crystal & space group & system & method & remark & result & lab value \\
\hline
monoclinic Br$_{3}$CaPZn$_{2}$ & Pm & - & r²SCAN & - & formation energy -1.2 eV/atom & - \\
LaIr3Cu2 & P6/mmm & - & r²SCAN & - & resistivity times mean free path, ρλ (along c) 12.78 10⁻¹⁶ Ω m² & - \\
monoclinic AsIn$_{4}$N$_{2}$P & Pm & - & PET-OMAD-S (machine-learned potential) & without LO-TO splitting & highest zone-center phonon frequency 484 cm-1 & - \\
orthorhombic BCuTi & Cmcm & -2.25% (001) biaxial strain, out-of-plane dimension fixed & HSE & - & density of states within about 0.2 eV of the Fermi level 0.260 states/eV per atom; energy relative to the unstrained cell 15.84 meV/atom; mean in-plane stress, positive in tension -10.96 GPa & - \\
tetragonal In$_{5}$LuRu & P4/mmm & - & r²SCAN & - & density of states within about 0.2 eV of the Fermi level 0.381 states/eV per atom & - \\
rhombohedral MgO$_{6}$Sn$_{2}$W & R3 & - & AM05 & doubtful: it includes the strain energy of another functional's geometry & formation energy -1.9 eV/atom & - \\
monoclinic Ag$_{2}$CO$_{3}$ & - & under +2.25% shear between [001] and [010] & HSE & - & theoretical band gap 2.1 eV & unstrained Ag2CO3 (monoclinic, P21/m): band gap = 2.5 eV \\
cubic Ni$_{3}$Ta & Pm-3n & - & MS1 & - & density of states within about 0.2 eV of the Fermi level 0.894 states/eV per atom & - \\
tetragonal Cu$_{2}$Si$_{2}$Sr & I4/mmm & - & rSCAN & - & theoretical band gap 0.0 eV & - \\
rhombohedral HfI$_{6}$Na$_{2}$ & R-3 & - & rVV10 & - & formation energy -1.4 eV/atom & - \\
Nb4MoC2N3 & P-6m2 & - & MACE-MPA-0 (machine-learned potential) & - & formation energy -0.7 eV/atom & - \\
cubic InY$_{2}$Zn & Fm-3m & under biaxial strain of +1.5% in the (110) plane & TASK & - & density of states within about 0.2 eV of the Fermi level 0.561 states/eV per atom; mean Fermi velocity 4.711 10⁵ m/s & - \\
cubic AuIn$_{2}$ & Fm-3m & +0.8% [111] uniaxial strain & r²SCAN & without LO-TO splitting & highest zone-center phonon frequency 118 cm-1 & - \\
orthorhombic AuNiSrZn$_{2}$ & Cmcm & - & AM05 & doubtful & energy of mixing from SrAu2Zn2 and SrNi2Zn2 in the I4/mmm structure -11.61 meV/atom & - \\
monoclinic Ba$_{3}$LaO$_{4}$ & C2/m & - & LDA & doubtful: it includes the strain energy of another functional's geometry & formation energy -3.0 eV/atom & - \\
tetragonal ordered Hg$_{0.2}$Zn$_{0.8}$S & I-4 & under biaxial strain of -0.8% in the (001) plane & Stillinger-Weber (force field) & - & energy relative to the unstrained cell 0.769 meV/atom; mean in-plane stress, positive in tension -0.753 GPa & - \\